When Ba<sub>3</sub>Sr<sub>2</sub>Si<sub>2</sub>N<sub>6</sub> (C2/c, No. 15) is calculated with r²SCAN, the average on-site force constant of Ba is 89 N/m, the average on-site force constant of Sr is 125 N/m, the average on-site force constant of Si is 469 N/m and the average on-site force constant of N is 209 N/m. We ran HSE06 + SOC on anduoite (RuAs<sub>2</sub>) and found that its S<sub>a</sub> (undoped, 600 K) is 238 μV K⁻¹, its S<sub>a</sub> (undoped, 900 K) is 111 μV K⁻¹, its undoped thermopower at 600 K with ∇T along b is 660 μV K⁻¹, its undoped thermopower at 900 K with ∇T along b is 460 μV K⁻¹, its intrinsic c-axis thermopower at 600 K is 120 μV K⁻¹ and its intrinsic c-axis thermopower at 900 K is -9 μV K⁻¹. When BaLa<sub>2</sub>O<sub>4</sub> (Fd-3m, No. 227) is calculated with r²SCAN, the ΔE<sub>hull</sub> is 22 meV per atom, the E<sub>coh</sub> is 6.45 eV/atom and the ρ is 5.51 g/cm^3. When C8H16B2CaN4 (Ccce) is calculated with r2SCAN+rVV10 (remark: has imaginary modes), the most negative phonon frequency is -123 1/cm and the upper limit of the phonon spectrum is 3191 1/cm. When InAl<sub>3</sub>(BO<sub>3</sub>)<sub>4</sub> (R32, No. 155) is calculated with r²SCAN, the elastic constant C<sub>11</sub> is 469 GPa, the elastic constant C<sub>12</sub> is 178 GPa, the elastic constant C<sub>13</sub> is 94.0 GPa, the elastic constant C<sub>33</sub> is 291 GPa, the elastic constant C<sub>44</sub> is 77.3 GPa and the elastic constant C<sub>14</sub> is 19.2 GPa. When GeF2 (P212121) is calculated with r2SCAN and r2SCAN+rVV10, the ion-clamped dielectric constant is 3.04, the ε<sub>ionic</sub> is 15.4, the refractive index is 1.74, the linear birefringence is 0.076, the sub-bandgap reflectance is 0.073 and the α<sub>e</sub> is 4.42 Å³ per formula unit. We ran r2SCAN + SOC on BiCu<sub>2</sub>AlSe<sub>4</sub> (I-42m, No. 121) (remark: The undoped crystal's own electrons and holes change the coefficient by 10 μV/K or more up to 10¹⁹ per cm³ at 300 K, up to 10²⁰ at 600 K and up to 10²⁰ at 900 K, and the second set's often at heavier doping and lower temperature too. Those values hang on the gap, and on giving electrons and holes the same relaxation time. r2SCAN usually makes a gap too narrow. HSE06 gives these bands a gap of 0.38 eV) and found that its S<sub>a</sub> (undoped, 300 K) is 141 μV K⁻¹, its S<sub>a</sub> (undoped, 600 K) is 79 μV K⁻¹, its S<sub>a</sub> (undoped, 900 K) is 26 μV K⁻¹, its intrinsic c-axis thermopower at 300 K is -159 μV K⁻¹, its intrinsic c-axis thermopower at 600 K is -69 μV K⁻¹ and its intrinsic c-axis thermopower at 900 K is 6 μV K⁻¹. We ran r²SCAN on GaRuF<sub>6</sub> (R-3, No. 148) (300 K) and found that its κ<sub>L</sub> along a is 12 W/m-K, its lattice thermal conductivity κ<sub>l</sub> in the b direction is 12 W/m-K and its c-axis lattice thermal conductivity is 16 W/m-K. We ran r2SCAN + SOC on electrons in RhP3 (Im-3) (remark: The undoped crystal's own electrons and holes change the coefficient by 10 μV/K or more up to 10²¹ per cm³ at 300 K, up to 10²¹ at 600 K and up to 10²¹ at 900 K, and the second set's often at heavier doping and lower temperature too. Those values hang on the overlap, and on giving electrons and holes the same relaxation time. r2SCAN can close a real gap. HSE06 gives these bands no gap) and found that its S (600 K, doping 1e+18 cm⁻³) is -18 μV K⁻¹, its S (600 K, doping 1e+19 cm⁻³) is -20 μV K⁻¹, its S (600 K, doping 1e+20 cm⁻³) is -39 μV K⁻¹ and its S (600 K, doping 1e+21 cm⁻³) is -84 μV K⁻¹. When rubidium mercury tin telluride (Rb2HgSnTe4) (I-42m, No. 121) (for T = 300 K) is calculated with r2SCAN+rVV10, the cutoff frequency for 50% of the phonon heat transport is 21 1/cm and the cutoff frequency for 90% of the phonon heat transport is 63 1/cm. When NaMnF3 (Pnma) is calculated with r2SCAN+U, the net magnetization is 0.0 Bohr magnetons per atom. When pyrochlore Pr<sub>2</sub>Zr<sub>2</sub>O<sub>7</sub> (300 K) is calculated with r²SCAN, the cutoff frequency for 50% of the phonon heat transport is 52 1/cm and the cutoff frequency for 90% of the phonon heat transport is 254 1/cm. When In<sub>4</sub>Sn<sub>3</sub>O<sub>12</sub> (P-1, No. 2) is calculated with r²SCAN, the average volume per atom is 12 Å³ per atom. When SmZrF<sub>7</sub> (P2<sub>1</sub>, No. 4) is calculated with r²SCAN, the upper limit of the phonon spectrum is 636 1/cm, the highest zone-center longitudinal optical phonon frequency is 635 1/cm, the DOS-weighted average phonon frequency ω<sub>av</sub> is 257 1/cm, the θ<sub>D</sub> (from mean phonon frequency) is 492 K, the largest frequency gap in the phonon band structure is 111 1/cm and the phonon zero-point energy E<sub>ZP</sub> is 47.7 meV per atom. We ran r2SCAN+U on Ga2V3O8 (C2/c) and found that its d<sub>NN</sub>(Ga–O) is 1.83 Å and its d<sub>NN</sub>(V–O) is 1.88 Å. We ran r2SCAN+rVV10 on PdH<sub>2</sub>S<sub>4</sub>O<sub>14</sub> (P2<sub>1</sub>/c, No. 14) and found that its upper limit of the phonon spectrum is 3092 1/cm, its highest zone-center longitudinal optical phonon frequency is 3092 1/cm, its DOS-weighted average phonon frequency ω<sub>av</sub> is 626 1/cm, its θ<sub>D</sub> (from mean phonon frequency) is 1201 K, its largest frequency gap in the phonon band structure is 1503 1/cm and its phonon zero-point energy E<sub>ZP</sub> is 116.4 meV per atom. When half-Heusler DyPdBi (600 K) is calculated with r²SCAN, the frequency below which phonons contribute 50% of κ<sub>L</sub> in 100 nm grains is 62 1/cm and the frequency below which phonons contribute 90% of κ<sub>L</sub> in 100 nm grains is 112 1/cm. When VMo<sub>2</sub>S<sub>4</sub> (C2/m, No. 12) is calculated with r2SCAN+U and HSE06, the ε(0) is 13. We ran r²SCAN on Pb2HoAl3O8 (Pn-3m) (remark: has imaginary modes) and found that its most negative phonon frequency is -65 1/cm and its upper limit of the phonon spectrum is 1012 1/cm. We ran r2SCAN+U on CaCrB<sub>3</sub>O<sub>7</sub> (Cmme, No. 67) (600 K) and found that its a-axis κ<sub>ph</sub> within one 100 nm crystallite is 4.5 W/m-K, its κ<sub>L</sub> ∥ b (within one 100 nm grain) is 5.3 W/m-K and its grain-interior phonon thermal conductivity parallel to c at 100 nm grain size is 4.4 W/m-K. When hole carriers in GaAlSb<sub>2</sub> (P-4m2, No. 115) is calculated with r2SCAN + SOC (remark: The undoped crystal's own electrons and holes change the coefficient by 10 μV/K or more up to 10¹⁸ per cm³ at 600 K and up to 10¹⁹ at 900 K, and the second set's often at heavier doping and lower temperature too. Those values hang on the gap, and on giving electrons and holes the same relaxation time. r2SCAN usually makes a gap too narrow. HSE06 gives these bands a gap of 0.86 eV), the highest power factor normalised by the relaxation time at 300 K is 4.8 ×10¹⁰ W/(m K² s), the highest power factor normalised by the relaxation time at 600 K is 18 ×10¹⁰ W/(m K² s) and the highest power factor normalised by the relaxation time at 900 K is 38 ×10¹⁰ W/(m K² s). We ran r²SCAN on Na<sub>5</sub>WO<sub>4</sub>N (Cmc2<sub>1</sub>, No. 36) and found that its largest longitudinal piezoelectric stress constant is 0.26 C m⁻², its piezoelectric coefficient d<sub>33</sub> maximized over crystal orientation is 2.7 pC/N, its highest shear-mode piezoelectric charge coefficient is 4.6 pC/N, its magnitude of the hydrostatic piezoelectric strain constant is 0.2 pC/N, its max. longitudinal piezo voltage constant g is 27.9 mV m/N and its maximum k_t² is 0.6 %. We ran r2SCAN and r2SCAN+rVV10 on W3Te4Se2 (P3m1) and found that its ion-clamped dielectric constant is 13.1, its ε<sub>ionic</sub> is 0.51, its refractive index is 3.62, its linear birefringence is 1.515, its sub-bandgap reflectance is 0.321 and its α<sub>e</sub> is 42.4 Å³ per formula unit. We ran r²SCAN on K<sub>2</sub>PtH<sub>6</sub> (Fm-3m, No. 225) and found that its ion-clamped dielectric constant is 2.68, its ε<sub>ionic</sub> is 2.55, its refractive index is 1.64, its linear birefringence is 0.000, its sub-bandgap reflectance is 0.058 and its α<sub>e</sub> is 11.5 Å³ per formula unit.